Simulation summary

At the HSE06 on r2SCAN geometries level, an In atom (bonded to 4 O; to 5 O without the defect; 2.53 Å from the defect) at an O vacancy holding one H (charge +1; as H on metal; the missing O was bonded to 1 In, 1 Ga and 2 Zn; nearest metals Zn at 1.7 Å, Zn at 1.9 Å, Ga at 2.2 Å, In at 2.5 Å and Zn at 3.1 Å) in low-density amorphous InGaZnO4 (4.75 g/cm³) (remark: such values missed their lab check, which had only other elements; a learned potential made the glass) shows a quadrupole coupling constant C_Q of ¹¹⁵In of 319 MHz.